Al3 As2 P1 [Cc]
functional: PBEsol
unit cell dimension a: 6.869 Å
b: 11.90 Å
c lattice constant: 6.868 Å
ρ: 3.284 g/cm^3
nearest-neighbor distance averaged over all atoms: 2.402 Å
conventional unit-cell parameter β: 109.4 deg

cubic dititanium carbide
functional: PBE
unit cell dimension a: 8.636 Å
expt.: a = 8.6 Å (ordered carbon vacancies, 33 at.% C)

Br1 Cl1 Ti1(100) [P4/nmm], thickness t = 8.8 Å
functional: LDA
largest on-site spin moment: 1.415 μB

ordered KAgSe0.5Te0.5 [P4mm]
functional: PBEsol
computed largest E_g near the Fermi energy: 0.500 eV
computed E_gap (HOMO-LUMO): 0.500 eV

ordered ZnTe0.25Se0.5S0.25 [P-42m], neutral antisite sulfur on the selenium sublattice, simulation box of 32 atoms
functional: HSE06@PBE
computed largest E_g near the Fermi energy: 2.014 eV
computed E_gap (HOMO-LUMO): 2.014 eV

β-Ge3N4 [P63/m], neutral N vacancy (site 2 of 2), 28-atom cell
functional: PBE
average outward breathing displacement of the defect's nearest neighbours: -0.087 Å
max. displacement of host atoms: 0.102 Å

TaNbO5 [Pmc21], F substituting for O (next to 1 Nb and 2 Ta), 1 in 20
functional: rSCAN
computed largest E_g near the Fermi energy: 2.423 eV
computed E_gap (HOMO-LUMO): 0.000 eV

tetra-auricupride (AuCu), (110) face, thickness t = 12.0 Å
functional: EAM (force field)
surface energy σ: 1.42 J m-2

ordered Mg0.5Zn0.5O [Pm], lithium replacing zinc (site 1 of 3), 1-in-6 replacement
functional: PBE
substitution energy: 0.02 eV

ordered Ge1.5Si1.5N4 [R-3m]
functional: PBEsol
volume: 9.2 Å³ per atom

GeSb2Te4 (GST124) [R3m], ultrathin sheet, 1-layer-thick film
functional: optB88-vdW
formation energy from the elements: -0.06 eV per atom

AuCuIn8 [C222], (010) surface, 11.9 Å film
functional: LDA
remark: doubtful
average DOS within approximately ±0.2 eV of the Fermi level: 0.487 states/eV per atom